Calculated properties

formula & symmetry & theory & result \\
\hline
CdSbS2Br & C2/m & HSE06+D3 & calculated minimum direct band gap 2.44 eV; mass density 5.34 g cm⁻³; energy relative to competing phases -16 meV atom⁻¹ \\
KGeSb & P63mc & DFT-HSE06 & calculated minimum direct band gap 0.83 eV \\
KSnClF2 & P21/m & DFT-HSE06 & calculated minimum direct band gap 3.46 eV \\
barium dichloride & P-62m & DFT-HSE06 & calculated minimum direct band gap 5.84 eV \\
strontium yttrium indium telluride SrYInTe3 & C2/m & DFT-HSE06 & calculated minimum direct band gap 1.13 eV; mass density 5.35 g cm⁻³; energy relative to competing phases 46 meV atom⁻¹ \\
lutetium oxide iodide & Cmcm & DFT-HSE06 & calculated minimum direct band gap 4.67 eV \\
lithium copper antimonide Li2CuSb & F-43m & DFT-HSE06 & calculated minimum direct band gap 1.85 eV \\
gallium tin tantalum oxide GaSn2TaO8 & P2 & DFT-HSE06 & calculated minimum direct band gap 4.53 eV \\